Simulation summary

In, slab model of the (001) surface, thickness t ≈ 13 Å
functional: DFT-PBEsol
work function: 4.01 eV